DFT results

Q: What does r²SCAN give for LiGa2Al4SnAs7 (R3m)?
A: The formation energy is -0.53 eV atom⁻¹.

Q: What does r²SCAN give for HfTe2O6 (C2/m)?
A: The net magnetic moment μ is 0.00 μB/atom.

Q: What does r²SCAN give for tetragonal caesium metaphosphate (#114)?
A: The bulk modulus B0 is 23 GPa.

Task: estimate the r2SCAN+rVV10 result for tetragonal Tl2InGaTe4 (#125) (temperature: 300).
Answer: r2SCAN-BTE phonon thermal conductivity at 300 K, maximised over all directions 0.75 W/(m·K), isotropic average of the lattice thermal conductivity tensor at 300 K without isotopic disorder (phonon Boltzmann equation, r2SCAN meta-GGA) 0.42 W/(m·K), four-phonon (4ph) share of scattering among the phonons responsible for heat transport at 300 K from the Peierls–Boltzmann equation in r2SCAN 30.6 %, phonon mean free path at which the normalized cumulative κL reaches 0.5 (BTE with r2SCAN, T = 300 K) 3.3 nm, κL along a at 300 K (BTE, r2SCAN) 0.24 W/(m·K) and lattice thermal conductivity along the b axis at 300 K (BTE, r2SCAN) 0.24 W/(m·K)

Q: What does HSE06 with spin-orbit coupling where it matters, averaged at 300 K, over all directions give for rhombohedral AlSn2NbO6 (#146)?
A: The avg. mh* at the HSE06 level is 0.51 m_e.

Q: What does r2SCAN+rVV10 give for cubic ZnIn3N4 (#215)?
A: The net magnetic moment μ is 0.00 μB/atom.

Task: estimate the r²SCAN result for orthorhombic ZnGaO(BO3) (#62).
Answer: mean atomic volume 9.5 Å³/atom

Task: estimate the r2SCAN+rVV10 result for monoclinic SmHgW2O8 (#14).
Answer: G-modulus 26 GPa and Young modulus 63 GPa

Task: estimate the r2SCAN+rVV10 result for the (111) surface of C10H17 (P-1).
Answer: E_vac − E_VBM 5.01 eV

Task: estimate the phonons at Γ and the response to a field (r2SCAN+rVV10) result for rhombohedral thallium indium selenide (#160) (temperature: 300, bands: hse06, carriers: electrons, doping: 19).
Answer: zero-frequency dielectric constant ε(0) given to AMSET 32.0 and effective phonon energy for polar optical scattering 19 meV

Task: estimate the r2SCAN+rVV10 result for trigonal InSb10Te (#156).
Answer: intermediate-to-maximum principal plasma frequency ratio 1, fraction of incident solar radiation absorbed by a flat surface 33 %, visible light transmittance of a film 10 nm thick 10 %, Q_LSP (−ε′/ε″) at 633 nm 0.10, reflectance at 633 nm 65 % and difference in reflectivity between polarization directions at a wavelength of 633 nm 5 points

Q: What does r2SCAN+rVV10 give for cubic Ag3Ge5P6 (211) (#217) (remark: may be polar)?
A: The surface energy per unit area is 1.07 J/m².

Task: estimate the HSE06 result for orthorhombic Cs2CdSn (#63).
Answer: theoretical band gap Eg 0.57 eV

Q: What does r²SCAN give for Mg3Zr8N11 (R-3m)?
A: The r2SCAN resistivity of a square wire of width 8 nm at 300 K is 47.2 micro-ohm cm.

Q: What does r²SCAN give for orthorhombic Zn7Ga24O4N26 (010) (#44) (remark: may be polar)?
A: The surface energy per unit area is 0.63 J/m².

Q: What does r²SCAN give for GeC3F (P-3m1)?
A: The net magnetic moment μ is 0.00 μB/atom.